With DFT (PBE), we obtain for an isolated sheet of As2Se2S (remark: doubtful: it includes the strain energy of another functional's geometry) an energy of mixing from As2Se3 and As2S3 as such sheets of -3.368 meV/atom.
Calculations on ZrTiSe3S (Amm2) with DFT (PBEsol) yield a density of 4.906 g/cm³, a mean distance to the nearest neighbour of 2.503 Å, a lattice constant a of 3.576 Å, a lattice constant b of 8.963 Å, a lattice constant c of 8.617 Å and a mean distance from S to its 3 nearest neighbours of 2.446 Å.